Calculated properties

* clean AlN(10$\bar{1}$0), Cl atom (bonded to Al of the surface) of reacted Cl2 (split into Cl (on Al) and Cl (on N)), surface coverage 1.08 nm⁻²: PBEsol ΔSCF on r2SCAN+rVV10 geometries (remark: its lab check passed, but had no case like this; other products may be lower) core-level Cl 2p3/2 binding energy (from the vacuum level of the adsorbate-free surface, calibrated to one measured line) 203.54 eV
* 2×1-reconstructed Si(100) slab with both atoms of every dimer singly H-terminated, Cl atom (bonded to Si of the surface) of adsorbed atomic Cl, surface coverage 0.85 nm⁻²: PBEsol ΔSCF on r2SCAN+rVV10 geometries (remark: its lab check passed, but had no case like this; a bond of the surface opens) core-level Cl 2p3/2 binding energy (from the vacuum level of the adsorbate-free surface, calibrated to one measured line) 203.92 eV
* structurally distorted (100)-oriented cubic TaN with a bare surface, Cl atom (bonded to Ta of the surface) of the adsorbed product of the step MoO2Cl2 → MoO2Cl* + Cl*, surface coverage 0.65 nm⁻²: RPBE ΔSCF on r2SCAN+rVV10 geometries (remark: its lab check passed, but had no case like this; the thin slab distorts; the surface is metastable, as it has a lower form; the program warned about the relaxation's electronic state; the slab is probably too thin, so it may be 0.4 eV off; the product may have lower forms) core-level Cl 2p3/2 binding energy (from the Fermi level, calibrated to one measured line) 198.28 eV
* bare (010) β-Ga$_{2}$O$_{3}$, Cl atom (bonded to Hf; Cl-Hf 2.31 Å) of intact adsorbed HfCl4, surface coverage 0.73 nm⁻²: PBEsol ΔSCF on r2SCAN+rVV10 geometries (remark: its lab check passed, but had no case like this; the surface is metastable, as it has a lower form; at best metastable, as a reacted form is lower; a bond of the surface opens) core-level Cl 2p3/2 binding energy (from the vacuum level of the adsorbate-free surface, calibrated to one measured line) 204.57 eV
* clean anatase TiO$_{2}$(101) surface, Cl atom (bonded to 3 F, and to O of the surface) of intact adsorbed ClF3, surface coverage 0.86 nm⁻²: PBEsol ΔSCF on r2SCAN+rVV10 geometries (remark: its lab check passed, but had no case like this; at best metastable, as a reacted form is lower; less sure, as electrons probably drifted into a level that the hole pulls down; functionals disagree widely) core-level Cl 2p3/2 binding energy (from the vacuum level of the adsorbate-free surface, calibrated to one measured line) 209.24 eV
* clean (111) surface of silver, Cl atom (in Cl3Ti; bonded to Ti; one of 3 alike) of the adsorbed product of the step TiCl4 → TiCl3* + Cl*, surface coverage 0.87 nm⁻²: r2SCAN ΔSCF on r2SCAN+rVV10 geometries (remark: its lab check passed, but had no case like this; the product may have lower forms) core-level Cl 2p3/2 binding energy (from the Fermi level, calibrated to one measured line) 198.80 eV
* (2×2)-O_fcc/Ir(111) at θ_O = 0.25, Cl atom (in Cl4Nb; bonded to Nb) of reacted NbCl5 (split into Cl4Nb (on Ir and O) and Cl (on Ir)), surface coverage 0.98 nm⁻²: RPBE ΔSCF on r2SCAN+rVV10 geometries (remark: its lab check passed, but had no case like this; other products may be lower) core-level Cl 2p3/2 binding energy (from the Fermi level, calibrated to one measured line) 197.63 eV
* bare (10$\bar{1}$0) β-Si$_{3}$N$_{4}$, Cl atom (bonded to Si; one of 3 alike) of intact adsorbed SiCl4, surface coverage 0.76 nm⁻²: PBEsol ΔSCF on r2SCAN+rVV10 geometries (remark: its lab check passed, but had no case like this; at best metastable, as a reacted form is lower) core-level Cl 2p3/2 binding energy (from the vacuum level of the adsorbate-free surface, calibrated to one measured line) 206.68 eV
* clean (110) surface of molybdenum, Cl atom (bonded to 3 Mo of the surface) of reacted WOCl4 (split into Cl3OW (on Mo) and Cl (on Mo)), surface coverage 0.89 nm⁻²: r2SCAN ΔSCF on r2SCAN+rVV10 geometries (remark: its lab check passed, but had no case like this; other products may be lower) core-level Cl 2p3/2 binding energy (from the Fermi level, calibrated to one measured line) 199.36 eV
* surface-hydroxylated m-HfO$_{2}$($\bar{1}$11) (2.3 OH_t and 2.3 OH_br per nm²), Cl atom (bonded to P, and to Hf of the surface; one of 2 alike) of intact adsorbed PCl3, surface coverage 0.76 nm⁻²: r2SCAN ΔSCF on r2SCAN+rVV10 geometries (remark: its lab check passed, but had no case like this; at best metastable, as a reacted form is lower) core-level Cl 2p3/2 binding energy (from the vacuum level of the adsorbate-free surface, calibrated to one measured line) 205.53 eV
* hydroxylated α-Al2O3(0001), with 15.3 bridging OH per nm², Cl atom (in Cl2Si; bonded to Si; accepting an H bond from O; Cl-Si 2.23 Å) of the adsorbed product of the step O-H* + O-SiCl3* → (O)2SiCl2* + HCl (earlier: SiCl4 binds at O-H and loses Cl as HCl), coverage 0.73 per nm²: HSE06 ΔSCF on r2SCAN+rVV10 geometries (remark: its lab check passed, but had no case like this; the product may have lower forms) core-level Cl 2p3/2 binding energy (from the vacuum level of the adsorbate-free surface, calibrated to one measured line) 202.59 eV
* clean (110) surface of tungsten, Cl atom (bonded to 3 W of the surface) of reacted SiCl2 (split into ClSi (on W) and Cl (on W)), surface coverage 0.88 nm⁻²: r2SCAN ΔSCF on r2SCAN+rVV10 geometries (remark: its lab check passed, but had no case like this; other products may be lower) core-level Cl 2p3/2 binding energy (from the Fermi level, calibrated to one measured line) 199.57 eV